Compound & Symmetry & Theory & Volume [A^3/atom] \\
\hline
PuNaO4 & P21/c & r²SCAN & 14.5 \\
Tm3Na3TeSe8 & R-3m & r2SCAN+rVV10 & 25.9 \\
Ba2SnSbSe5 & Cmc21 & r2SCAN+rVV10 & 30.4 \\
HfBa2O2S2 & I4/mmm & r²SCAN & 21.0 \\